{"formula": "rock-salt AlN doped with 25 at.% Er (cation basis)", "case": "0 GPa, Al₃₆Er₁₂N₄₈ quasirandom supercell, single configuration", "xc": "LDA", "remark": "the same calculation in r2SCAN+rVV10 missed its lab check", "ΔE vs. wurtzite (B4) [meV per formula unit]": 242.5}
{"formula": "monoclinic HfO2", "sg": "P21/c", "case": "interstitial Cu, net spin 0 μB at charge +3 and 1 μB at charge +2", "xc": "r2SCAN", "remark": "this method missed its lab check", "(+3/+2) defect level above the top of the valence band [eV]": 0.28, "(+3/+2) defect level below the bottom of the conduction band [eV]": 4.30}
{"formula": "Mo (molybdenum)", "sg": "Im3̄m, #229", "case": "freestanding (100) thin film (t = 0.63 nm), 4 ML, T = 300 K, I ∥ [001]", "xc": "r2SCAN", "remark": "not checked against measurements; magnetic here, unlike the bulk, perhaps spuriously; functionals differ widely on its moments", "Sharvin conductance per unit width with E_F shifted by -0.2 eV [G₀/nm]": 11.0, "Sharvin conductance per unit width with E_F shifted by -0.1 eV [G₀/nm]": 10.2, "Sharvin conductance per unit width with E_F shifted by +0.1 eV [G₀/nm]": 9.35, "Sharvin conductance per unit width with E_F shifted by +0.2 eV [G₀/nm]": 8.76}
{"formula": "bare AlN(10-10)", "case": "etch step NF3(g) → 3 F (each on 1 Al) + N (on 1 Al and 1 N) (NF3 breaking its N-F bond), 0.93 nm² cell", "xc": "r2SCAN+rVV10", "remark": "not checked against measurements", "reactant adsorption energy (negative if bound) [eV]": -0.55, "ΔE_rxn from isolated reactants to product [eV]": -10.58}
{"formula": "SiMe3(NEt2) adsorbed on amorphous SiO2 with 4.1 Si-CH3 per nm²", "case": "non-dissociative adsorption, θ = 0.69 nm⁻²", "xc": "RPBE-D3//r2SCAN+rVV10", "remark": "not checked against measurements; one small patch, and a learned potential made the glass", "adsorbate binding energy E_b (more negative = stronger binding) [eV]": -0.63}
{"formula": "bixbyite diindium trioxide", "case": "In vacancy, charge +2, spin 3/2, on the In site with 6 O at a mean 2.19 Å, about C2 symmetry, nucleus: O with 3 In at 2.17 to 2.27 Å, with the most spin, mean of 2 alike", "xc": "HSE06", "remark": "a lower, rearranged state exists; the state is in doubt; the ground state is unsure", "spin-up minus spin-down p occupation in the atom's PAW sphere [electrons]": 0.715}
{"formula": "loss of one H atom from adsorbed AlH(CH₃)I to the surface, forming Al(CH₃)I* and H*, on Al-terminated Al₃Ta(110)", "xc": "optB88-vdW//rev-vdW-DF2", "remark": "the same calculation in rev-vdW-DF2 missed its lab check; the top lies below the separated reactants or products", "forward activation barrier from the adsorbed reactant [eV]": 0.46, "E_a,app (from the gas-phase reactant) [eV]": -1.63}
{"formula": "amorphous indium-gallium oxide (1:2 In:Ga)", "case": "In atom (neighbours O at 2.07, 2.14, 2.18, 2.20, 2.32 and 2.52 Å; nearest metal Ga at 3.00 Å; 4.19 Å from the defect) at an O vacancy (charge +1; the missing O was bonded to 1 In and 3 Ga; nearest metals In at 2.0 Å, Ga at 2.1 Å, Ga at 2.2 Å, Ga at 2.4 Å and Ga at 3.1 Å)", "xc": "r2SCAN", "remark": "a learned potential made the glass; this form is never the stable one in HSE06", "s-orbital spin population in the atom's PAW sphere [electrons]": 0.004, "on-site p spin magnetisation within the PAW radius [electrons]": 0.002, "d-orbital spin population in the atom's PAW sphere [electrons]": 0.001}
{"formula": "bare α-Al₂O₃ (0001) substrate", "case": "Cl atom (bonded to Al of the surface) of reacted SiHCl3 (split into Cl2HSi (on Al and O) and Cl (on Al)), adsorbate coverage of 0.73 per nm²", "xc": "PBEsol ΔSCF on r2SCAN+rVV10 geometries", "remark": "its lab check passed, but had no case like this; other products may be lower", "Cl 2p3/2 BE (vs. E_vac of the adsorbate-free surface, one-point calibration to experiment) [eV]": 203.58}
{"formula": "a-Si₃N₄ surface bearing 4.3 NH₂ groups and 4.3 NH groups per nm²", "case": "reaction [C2H3O2]* + Mo(MeCp)(CO)2(NO) → [C2H3O2]Mo(MeCp)(CO)(NO)* + CO (Mo(MeCp)(CO)2(NO) = dicarbonyl(methylcyclopentadienyl)(nitrosyl)molybdenum) at a full inhibitor layer of acetic acid (bound by AcOH + NH2* → C2H3O2* + NH3; 4.3 per nm²), less one molecule per cell,, A = 1.16 nm² per cell", "xc": "r2SCAN+rVV10", "remark": "one patch of a glass that a learned potential made; the slab has a lower form", "interatomic distance between the reacting molybdenum and oxygen atoms at the transition state [Å]": 2.44, "interatomic distance between the reacting molybdenum and carbon atoms at the transition state [Å]": 2.44}
{"formula": "Cu(111)/Si-terminated 3C-SiC(111) coincidence interface containing Al", "case": "1 solute per 0.72 nm², 13:9 surface unit cell match, twist angle 13.9°, SiC strain -1.4% and -1.4%", "xc": "RPBE", "remark": "the same calculation in r2SCAN missed its lab check; an idealized interface, with no sites tried inside the SiC; the conductor would break within itself first; includes a transfer of charge that parted faces wouldn't have", "Rice-Wang change in work of separation per solute atom, solute on the SiC fracture surface (negative if embrittling) [eV]": -0.62}
{"formula": "amorphous WO3 with 4.1 OH per nm² (a model of tungsten's native oxide)", "case": "MoO2Cl2 adsorbed on a full inhibitor layer of butanethiol (bound by BuSH + OH* → C4H9S* + H2O; 4.1 per nm²), 1.46 nm² cell", "xc": "r2SCAN+rVV10", "remark": "one patch of a glass that a learned potential made", "nearest-neighbor distance from the molecule's Mo to surface O [Å]": 2.50, "vertical position of the precursor's Mo atom relative to the topmost non-hydrogen atom of the unperturbed layer, positive above [Å]": -2.2, "net Bader charge on the adsorbed molecule [e]": -0.04}